ordered Nb0.5Ta0.5Si2 [No. 38]
functional: DFT-PBEsol
electronic density of states near the Fermi level (within about 0.2 eV): 0.416 states/eV per atom

InFeO3 [No. 221]
functional: DFT (r2SCAN)
electronic density of states near the Fermi level (within about 0.2 eV): 0.436 states/eV per atom
electron spin polarization in an energy window around E_F: -28.92 %
largest on-site spin moment: 3.203 μ_B

cobalt aluminide [No. 166]
functional: DFT-PBE
electronic density of states near the Fermi level (within about 0.2 eV): 0.880 states/eV per atom
⟨v_F⟩: 3.442 10⁵ m/s
electron spin polarization in an energy window around E_F: -38.09 %
largest on-site spin moment: 0.720 μ_B
relative energy E_rel (reference: P2/m structure): 175.0 meV/atom

vanadium ditelluride, two-dimensional crystal
functional: DFT-PBEsol
remark: doubtful
electronic density of states near the Fermi level (within about 0.2 eV): 0.715 states/eV per atom
largest on-site spin moment: 0.524 μ_B

HfZrTi2N4 [No. 8], -1.5% uniaxial strain along [010]
functional: DFT (r2SCAN)
electronic density of states near the Fermi level (within about 0.2 eV): 0.377 states/eV per atom

Li2TaNbSe6 [P4/m]
functional: DFT-PBEsol
electronic density of states near the Fermi level (within about 0.2 eV): 0.261 states/eV per atom

CdI2-type palladium ditelluride, -2% uniaxial strain along [1-100]
functional: DFT (r2SCAN)
electronic density of states near the Fermi level (within about 0.2 eV): 0.464 states/eV per atom
strain energy: 2.517 meV/atom
tension-positive uniaxial stress: -1.641 GPa

CuGe3Se3Te [No. 123]
functional: DFT-PBEsol
electronic density of states near the Fermi level (within about 0.2 eV): 0.448 states/eV per atom

NiCuAl [No. 8], +2.4% uniaxial strain along [001], other dimensions held
functional: DFT-PBEsol
electronic density of states near the Fermi level (within about 0.2 eV): 0.515 states/eV per atom

PdNi5 [No. 187]
functional: DFT (r2SCAN)
electronic density of states near the Fermi level (within about 0.2 eV): 1.318 states/eV per atom
electron spin polarization in an energy window around E_F: -75.15 %
largest on-site spin moment: 0.820 μ_B

ZrTa2TiSi4 [Pmm2]
functional: DFT-PBEsol
remark: doubtful
electronic density of states near the Fermi level (within about 0.2 eV): 0.480 states/eV per atom

Ag3Zn3Ge2 [No. 25]
functional: r2SCAN+D3(BJ)-ATM
electronic density of states near the Fermi level (within about 0.2 eV): 0.298 states/eV per atom